compound; symmetry; theory; result; measured
Ba2HCl3; Ibam; r2SCAN+rVV10 shifted to the HSE06 gap; "refractive index na at 589 nm 1.82; nb(589 nm) 1.83; refractive index along the c axis at 589 nm 1.82"; -
trirutile MgSb2O6; -; r2SCAN shifted to the HSE06 gap; "index of refraction at 589 nm for light polarized perpendicular to the c-axis 1.90; refractive index along the c axis at 589 nm 1.98"; refractive index = 1.908 (byströmite, at 589 nm, in the basal plane), refractive index = 1.915 (byströmite, at 589 nm, along c)
Rb3Nb2Br9; P6_3/mmc, hexagonal; r2SCAN+rVV10 shifted to the HSE06 gap; "index of refraction at 589 nm for light polarized perpendicular to the c-axis 1.97; refractive index along the c axis at 589 nm 1.83"; -
Eu2BN2I; R-3m, rhombohedral; r2SCAN shifted to the HSE06 gap; "index of refraction at 589 nm for light polarized perpendicular to the c-axis 2.43; refractive index along the c axis at 589 nm 2.63"; -
CsZnPO4; Pna2_1, orthorhombic; r2SCAN shifted to the HSE06 gap; "refractive index na at 589 nm 1.61; nb(589 nm) 1.61; refractive index along the c axis at 589 nm 1.62"; -
Sr3Cu2O4F2; I4/mmm; r2SCAN shifted to the HSE06 gap; "index of refraction at 589 nm for light polarized perpendicular to the c-axis 2.44; refractive index along the c axis at 589 nm 1.78"; -
monoclinic YO(OH); -; r2SCAN shifted to the HSE06 gap; "refractive index along c* at a wavelength of 589 nm 1.82; nb(589 nm) 1.87; refractive index na at 589 nm 1.87"; -
Mg(IO3)2·4H2O; P2_1/c, monoclinic; r2SCAN+rVV10 shifted to the HSE06 gap; "nb(589 nm) 1.73; principal refractive index at 589 nm (14° from a) 1.77; refractive index at 589 nm at 24° to the c axis 1.85"; -